Simulation summary

Within rev-vdW-DF2, AlH(N(CH3)3)* decomposition to AlH* and N(CH3)3* over Ir(111) (remark: the barrier may be far too high, as the path may not begin at the reactant's lowest pose) is found to have a Al-N distance in the transition state (breaking bond) of 3.51 Å, a magnitude of the transition state's imaginary frequency (rigid slab) of 50 cm-1, a net Bader charge on the adsorbate in the transition state of 1.37 e and a zero-point correction to the forward barrier of -0.09 eV.

the gas-phase reaction CrBr2 → CrBr + Br was studied in PBE0-D3(BJ), where its Cr-Br distance to the leaving ligand in the reactant equals 2.314 Å, its total Wiberg-Mayer bond order to the leaving ligand equals 0.79, its relaxed force constant of the bond that breaks equals 193 N/m, its Bader charge on the leaving ligand in the reactant equals -0.60 e and its electronic dissociation energy to unrelaxed fragments equals 318 kJ/mol.

A Ga atom (bonded to 5 O; to 4 O without the defect; 2.76 Å from the defect) at interstitial H (charge +1; as a hydroxyl; nearest metals Ga at 2.5 Å, Zn at 2.6 Å, Ga at 2.8 Å, Ga at 3.4 Å and Zn at 3.5 Å) in amorphous Ga-Zn oxide (Ga:Zn = 5:1) was studied in HSE06 on r2SCAN geometries (remark: such values missed their lab check; a learned potential made the glass; includes a lasting rearrangement of the glass), where its quadrupole coupling C_Q of ⁷¹Ga equals 15.8 MHz.

A Zn atom (bonded to 4 O; 3.60 Å from the defect) at interstitial H (charge -1; as H on metal; nearest metals Zn at 1.6 Å, Zn at 1.6 Å, In at 2.7 Å, Zn at 3.1 Å and Zn at 3.2 Å) in amorphous oxide with a metal composition of In:Ga:Zn = 1:3:6 was studied in HSE06 on r2SCAN geometries (remark: such values missed their lab check; a learned potential made the glass; usually not the lowest form at this charge; includes a lasting rearrangement of the glass), where its quadrupole coupling C_Q of ⁶⁷Zn equals -18.2 MHz.

splitting of Al(CH3)2Cl2* into Al(CH3)Cl2* and CH3* on Al-terminated γ-TiAl(110) was studied in r2SCAN+rVV10//rev-vdW-DF2 (remark: the same calculation in rev-vdW-DF2 missed its lab check; no saddle was found on the path; the slab's lower magnetic state isn't used), where its energy of the proposed path's top above the adsorbed reactant equals 0.34 eV.

Within RPBE//rev-vdW-DF2, the reaction Ni(EtCp)* + H* → Ni* + EtCpH* on Ni(111) (EtCpH: 1-ethylcyclopentadiene) (remark: only an estimate, as no saddle converged) is found to have an activation barrier from the separately adsorbed reactants of 2.13 eV.

Within LAK on r2SCAN geometries, a Ga atom (bonded to 5 O; to 4 O without the defect; 3.60 Å from the defect) at interstitial H (charge +1; as a hydroxyl; nearest metals Ga at 2.4 Å, In at 2.6 Å, In at 2.7 Å, In at 3.0 Å and Ga at 3.3 Å) in amorphous oxide with a metal composition of In:Ga:Zn = 2:2:1 (remark: such values missed their lab check; a learned potential made the glass; includes a lasting rearrangement of the glass; the sign means little, as η is near 1) is found to have a quadrupole coupling C_Q of ⁷¹Ga of -23.2 MHz.

Within PBEsol ΔSCF on r2SCAN+rVV10 geometries, an N atom (bonded to N and C, and to Cu of the surface) of intact adsorbed benzotriazole on bare (111)-oriented copper surface (areal coverage of 1.14 per square nanometer) (remark: not checked against measurements) is found to have a core-level N 1s binding-energy shift (relative to N bonded to N and C in gaseous benzotriazole, after adding the adsorbate-free surface's work function) of -0.78 eV.

the elementary step RuCl2(CO)2* + * → RuCl2(CO)* + CO* on Ru(0001) was studied in harmonic transition-state theory on r2SCAN+rVV10//rev-vdW-DF2 (remark: the same calculation in rev-vdW-DF2 missed its lab check on barriers), where its log10 of the forward rate constant in s⁻¹ (200 °C) equals 7.9, its log10 of the forward rate constant in s⁻¹ (300 °C) equals 8.9, its log10 of the forward rate constant in s⁻¹ (400 °C) equals 9.6 and its log10 of the backward rate constant in s⁻¹ (300 °C, per site at unit coverages) equals 11.0.

Within r²SCAN, a pair made of aluminum-site zirconium and a missing nitrogen atom in 2H-aluminium nitride (ground-state configuration in each charge state) (remark: not checked against measurements) is found to have a lowest principal value of the elastic dipole (positive if it expands the crystal) (charge 0) of 5.1 eV, a middle principal value of the elastic dipole (positive if it expands the crystal) (charge 0) of 7.8 eV and a highest principal value of the elastic dipole (positive if it expands the crystal) (charge 0) of 12.8 eV.

Within ωB97M-V//r2SCAN+rVV10, the reaction O-H* + SiH(NMe2)3 → O-SiH(NMe2)2* + HNMe2 (first ligand exchange) on non-crystalline SiO2 with 4.1 surface OH per nm² (1.45 nm² surface cell) (remark: r2SCAN+rVV10 missed its lab check on barriers; a higher saddle may lie on the way; a lower path may exist; one patch of a glass that a learned potential made; the saddle covers only a later part of the step) is found to have an activation barrier (from the adsorbed state) of 0.56 eV, a transition-state energy (relative to the separated reactants) of -0.68 eV, a reverse barrier (from the adsorbed products) of 0.61 eV and an overall barrier (largest rise from any state to a later one, desorption included) of 0.56 eV.

gaseous RuOCl⁺ (singlet, cation of: chlorooxoruthenium) was studied in ωB97X-D3(BJ), where its Hirshfeld charge on the Ru atom equals 1.00 e, its Hirshfeld charge on the O atom equals -0.03 e and its Hirshfeld charge on the Cl atom equals 0.03 e.

The reaction O-H* + MoOF4 → O-MoOF3* + HF on amorphous MoO3 with 4.1 OH per nm² (a model of molybdenum's native oxide) (1.46 nm² cell, gas at 10 Pa) was studied in transition-state theory on ωB97M-V//r2SCAN+rVV10 (remark: r2SCAN+rVV10 missed its lab check on sticking probabilities; a lower path may exist; from a constrained structure, not a true saddle; one patch of a glass that a learned potential made; other bonds change too; the product isn't quite the equation's; with estimated vibrations), where its log10 of the net rate per site in s⁻¹, ignoring competing reactions (150 °C) equals -1.8, its log10 of the net rate per site in s⁻¹, ignoring competing reactions (250 °C) equals -0.8, its log10 of the net rate per site in s⁻¹, ignoring competing reactions (350 °C) equals -0.3 and its log10 of the net rate per site in s⁻¹, ignoring competing reactions (450 °C) equals 0.1.

an isolated neutral Ni–La atom pair (classical trajectories on the repulsive branch of the lowest potential curve found, at the stated c.m. energy) was studied in scalar-relativistic r2SCAN (remark: not checked against measurements), where its momentum-transfer cross section (at 100 eV) equals 4.04 Å², its momentum-transfer cross section (at 300 eV) equals 2.68 Å², its momentum-transfer cross section (at 1000 eV) equals 1.55 Å² and its momentum-transfer cross section (at 3000 eV) equals 0.830 Å².

substitutional F at the O site in amorphous InGaZnO4 (host O site (original neighbors: Ga 1.82 Å, Zn 2.01 Å, In 2.11 Å), Fermi level: CBM, references: 1/2 F2, 1/2 O2) was studied in DD-PBE0 (remark: a learned potential made the glass; not checked against measurements; one site in one model), where its formation energy (charge +1) equals -0.22 eV.

Within PW6B95-D3(BJ)//ωB97X-D3(BJ), the gas-phase ligand exchange In(CH3)3 + SiH3N(CH3)2 → In(N(CH3)2)(CH3)2 + SiH3CH3 (remark: not checked against measurements) is found to have a reaction enthalpy at 298 K of 4.2 kJ/mol.

gaseous GeMe2(NH2)2 (name: diaminodimethylgermane) was studied in r2SCAN-D4//ωB97X-D3(BJ) (remark: not checked against measurements), where its vertical ionization energy equals 8.37 eV and its adiabatic ionization energy equals 7.84 eV.

Within B2GP-PLYP-D3(BJ)//ωB97X-D3(BJ), the gas-phase DI channel e⁻ + ZrCl3(NC4H8) → 2e⁻ + ZrCl2(NC4H8)⁺ + Cl (ligand: pyrrolidino) (remark: not checked against measurements) is found to have a thermochemical threshold energy at 0 K of 11.67 eV.

The removal of one surface atom as W(g) on clean W(110) surface after uptake of 4.7 O atoms/nm² (0.85 nm² surface cell) was studied in RPBE//r2SCAN+rVV10 (remark: not checked against measurements; an upper bound), where its removal energy (at the easiest site found, with any ligands taken from the surface) equals 8.50 eV.

Within HISS, an oxygen divacancy in monoclinic gallia (3-fold Ga-coordinated O site (mean distance 1.91 Å) and 3-fold Ga-coordinated O site (mean distance 1.87 Å), total magnetic moment 1 μB for q = +1 and 0 μB for q = 0, metastable configuration for q = 0) (remark: one charge is never the lowest (negative U); this method missed its lab check) is found to have a transition level above valence band (+1/0) of 3.99 eV and a transition level below conduction band (+1/0) of 1.40 eV.

Within CCSD(T)//ωB97X-D3(BJ), Br atom elimination from SiF2BrI upon gas-phase electron capture to leave the SiF2I⁻ anion (remark: not checked against measurements) is found to have a thermochemical threshold energy at 0 K of 1.13 eV.

missing O atom with H added, near the boundary of amorphous Al2O3 on amorphous In3GaZn2O8 (d_int = 0.6 Å (in a-In3GaZn2O8, from interface #2)) was studied in HSE (remark: one site in one model; a lower structure may be missing; the passivant doesn't stay bonded at the defect; not checked against measurements), where its passivation reaction energy (negative if exothermic) exchanging atoms with H2 molecules (Fermi level at mid-gap of amorphous In3GaZn2O8) equals -1.37 eV.

Within r²SCAN, an indium-on-arsenic antisite in CuAu-type GaInAs2 (0 charge state, (001) monolayer superlattice of In and Ga planes approximating the largely random alloy) (remark: such values missed their lab check, which had only other elements; one k-point can split like atoms by about 0.3 eV) is found to have an initial-state In 3d binding-energy shift from the perfect crystal (one atom 0.0 Å from the defect's centre) of -0.52 eV, an initial-state Ga 2p binding-energy shift from the perfect crystal (mean over 2 atoms 2.5 Å from the defect's centre) of -0.61 eV, an initial-state In 3d binding-energy shift from the perfect crystal (mean over 2 atoms 2.9 Å from the defect's centre) of 0.18 eV and an initial-state In 3d binding-energy shift from the perfect crystal (mean over 2 atoms 4.5 Å from the defect's centre) of -0.01 eV.

Within r2SCAN+rVV10, MeSH adsorbed on bare Ge(100), with buckled dimers (p(2×2)) (associative (non-dissociative) adsorption at 0.78 nm⁻²) is found to have a deformation energy of the surface of 0.10 eV, a deformation energy of the adsorbate of 0.01 eV, an interaction energy of the deformed adsorbate and surface of -1.22 eV, a nonlocal dispersion term of the adsorption energy of -0.23 eV, a zero-point energy change on adsorption of 0.05 eV and a highest harmonic wavenumber of the adsorbate of 3152 cm-1.

Within r²SCAN, wurtzite AlN alloyed with Lu at 33.3% of the cation sites ((0001) growth plane, -3% biaxial strain, disorder represented by a single quasi-random Al32Lu16N48 supercell) (remark: the same calculation in r2SCAN+rVV10 missed its lab check) is found to have an optical permittivity perpendicular to c of 5.02 and an optical permittivity along c of 5.14.

A neutral In atom on Ga's site in clean GaAs(001)-c(4×4)β surface (1.28 nm² surface cell) was studied in rev-vdW-DF2//r2SCAN+rVV10 (remark: r2SCAN+rVV10 missed its lab check), where its segregation energy from the ninth atomic layer to the third atomic layer (negative if favourable) equals -0.22 eV, its segregation energy from the ninth atomic layer to the fifth atomic layer (negative if favourable) equals -0.03 eV and its segregation energy from the ninth atomic layer to the seventh atomic layer (negative if favourable) equals -0.04 eV.

Within RPBE, cubic GaAs (gallium(III) arsenide) [F-43m, no. 216] (stretched along [111], otherwise unconstrained) is found to have a true tensile stress (at 1% tensile strain) of 1.10 GPa, a true tensile stress (at 2.5% tensile strain) of 2.69 GPa, a true tensile stress (at 5% tensile strain) of 5.08 GPa, a true tensile stress (at 7.5% tensile strain) of 7.07 GPa, a true tensile stress (at 10% tensile strain) of 8.55 GPa and a true tensile stress (at 12.5% tensile strain) of 9.43 GPa.

Within optB86b-vdW on r2SCAN geometries, Zn on Hf's site in HfN [Fm-3m] (remark: not checked against measurements) is found to have a solution energy (against bulk Zn and bulk Hf) of 3.44 eV.

The reaction Y* + F* + Al(CH3)3(g) → Y(CH3)* + AlF(CH3)2(g) at a top Y atom (originally bonded to 8 F) on (010) surface of YF3 (1.66 nm² surface cell) was studied in r2SCAN+rVV10 (remark: not checked against measurements), where its reaction energy of the ligand's uptake equals 0.80 eV.

An N atom (bonded to 3 C and Al) of intact adsorbed AlH3(NMe3) on bare RuAl(110) (coverage 1.00 per nm²) was studied in r2SCAN ΔSCF on r2SCAN+rVV10 geometries (remark: its lab check passed, but had no case like this; partly dissociated, with a bond stretched by over 18%; the hole is probably overscreened in this small cell), where its core-level N 1s binding energy (from the Fermi level, calibrated to one measured line) equals 401.06 eV.

the reaction SiI2N(CH3)2* → N(CH3)2* + SiI2* on Si-terminated tetragonal WSi2(112) was studied in harmonic transition-state theory on rev-vdW-DF2 (remark: this method missed its lab check on barriers; a pose with a barely broken bond is lower), where its log10 of the backward rate constant in s⁻¹ (300 °C, per site at unit coverages) equals 10.1.

The reaction Zr* + 4 F* + 4 H2(g) → Zr vacancy + ZrH4(g) + 4 HF(g) at a top Zr atom (originally bonded to 6 F) on β-ZrF4(100) slab (1.54 nm² surface cell) was studied in r2SCAN+rVV10 (remark: this method missed its lab check on which materials etch), where its overall reaction energy per atom removed equals 13.14 eV.